Task: estimate the HSE result for VZnB4C16N16 (P-3m1, #164).
Answer: calculated VBM–CBM gap 3.16 eV

Q: What does r²SCAN give for Gd2Sn (P63/mmc) (transition: Curie)?
A: The energy cost of spin disorder is 146 meV per spin, the local magnetic moment size in the magnetically disordered state relative to the ordered state is 98 % and the pressure difference Δp (magnetically disordered minus ordered) is -0.1 GPa.

Task: estimate the r²SCAN result for chalcopyrite GaInP2.
Answer: mean atomic volume 22.8 A^3/atom

Task: estimate the r²SCAN result for cubic perovskite barium thorate.
Answer: elastic shear modulus 54 GPa and Young's modulus 140 GPa

Task: estimate the a hydrogen-like model (on r²SCAN's band mass) result for Mg_i in NaCl-type barium oxide (remark: a hydrogen-like estimate).
Answer: donor ionisation energy (E_C − E_D) 0.00 eV and depth of the defect's deepest level from the nearer band edge 0.01 eV

Q: What does r²SCAN give for Pd3Sr4Ge (Amm2, #38)?
A: The net magnetic moment μ is 0.00 μ_B/atom.

Q: What does r²SCAN give for Al8Cu4Hf (I4/mmm, #139)?
A: The D_calc is 5.76 g/cc, the energy relative to competing phases is 48 meV/atom, the cohesive energy per atom is 4.15 eV/atom and the density of states at the Fermi level is 0.27 per eV per atom.

Task: estimate the r²SCAN+rVV10 result for CrPdTe4 (P2/m, #10).
Answer: mean atomic volume 25.5 A^3/atom

Task: estimate the r²SCAN+rVV10 result for TaTiGaO6 (P4_2nm, #102).
Answer: mean atomic volume 10.6 A^3/atom

Task: estimate the the study of doping limits (r²SCAN+rVV10, against HSE06's band edges) result for TlGe3SbTe5 (R3m, #160).
Answer: n-type pinning energy below the CBM 0.59 eV and p-type doping limit above the VBM -0.17 eV

Q: What does r²SCAN give for Zn4Pt2La (310) (P4_2/mnm, #136)?
A: The electron work function is 3.57 eV.

Q: What does a hydrogen-like model (on r²SCAN+rVV10's band mass) give for Cu_i in Cd2Hg2MgSe5 (I-4m2, #119) (remark: a hydrogen-like estimate)?
A: The donor ionisation energy (E_C − E_D) is 0.01 eV and the depth of the defect's deepest level from the nearer band edge is 0.01 eV.

Q: What does GGA-PBEsol give for Sm2CoGa8 (P4/mmm)?
A: The D_calc is 7.75 g/cc, the energy relative to competing phases is 22 meV/atom and the density of states at the Fermi level is 0.36 per eV per atom.

Task: estimate the r²SCAN result for InHo2 (P6_3/mmc, #194).
Answer: elastic shear modulus 32 GPa and Young's modulus 81 GPa

Q: What does r²SCAN give for V_N× in Ti2LiN3 (Immm, #71)?
A: The vacancy-induced Δμ_tot is 0.00 μB.

Q: What does HSE give for Al7InN8 (Cm, #8)?
A: The calculated SOC-corrected band gap is 4.52 eV.

Q: What does the study of adsorption in HSE06+D4 (starting from r²SCAN's structures) give for BeSiAsP (012) (I2_12_12_1, #24)?
A: The HSE06-D4 E_ad of O is -0.12 eV.

Task: estimate the r²SCAN result for TiHfCN (10-14) (R3m, #160) (remark: on the second side of (10−14), with the saddle 0.59 eV below the gas).
Answer: dissociative adsorption barrier of gas-phase H2O (r2SCAN) 0.00 eV

Q: What does the study of doping limits (r²SCAN, against HSE06's band edges) give for BiTmO3 (R3c, #161)?
A: The p-type doping limit above the VBM is 1.29 eV.

Task: estimate the HSE result for diaspore-type scandium oxyhydroxide.
Answer: calculated VBM–CBM gap 6.57 eV

Q: What does r²SCAN give for MoBiO4 (Cmcm, #63)?
A: The mean atomic volume is 13.5 A^3/atom.

Q: What does r²SCAN+rVV10 give for CaCuP (P63/mmc)?
A: The mean atomic volume is 18.1 A^3/atom.

Q: What does r²SCAN give for the (110) surface of Ti4GaSi7 (I-4m2)?
A: The surface energy per unit area is 1.79 J/m^2.

Q: What does r²SCAN give for Ni2KS2 (P-3m1, #164)?
A: The D_calc is 4.17 g/cc, the energy relative to competing phases is 100 meV/atom, the cohesive energy per atom is 3.89 eV/atom and the density of states at the Fermi level is 0.76 per eV per atom.